First-principles data

According to PBEsol on HSE06 geometries, Al(B)-N(B) in hexagonal BN (at the measured lattice, charge -1, spin 1/2, about C1 symmetry, nucleus: B with 3 N at 1.48 to 1.50 Å, with the most spin) (remark: this charge is never the stable one; a lower, rearranged state exists) has an isotropic ¹¹B hyperfine coupling a of 38.1 MHz, an axial ¹¹B hyperfine coupling b (A∥ = a + 2b) of 18.2 MHz, a quadrupole coupling eQVzz/h of ¹¹B of 1.39 MHz and a net spin on the atom (in its Voronoi cell) of 0.291 electrons.